Computed values

Calculations on Sc3Rh3Ge2Si (P-62m) with r2SCAN yield a volume of 16.1 Å3/atom.